[TM] Mn3MoS8 [No. 166] (remark: doubtful: it includes the strain energy of another functional's geometry): energy of mixing from MnS2 and MoS2 in the R-3m structure = 76.34 meV/atom
[rVV10] MnMoS4 (manganese tetrathiomolybdate) [No. 10] (remark: doubtful: the cell and its end members may not have kept one structure): energy of mixing from MnS2 and MoS2 in the R-3m structure = 50.12 meV/atom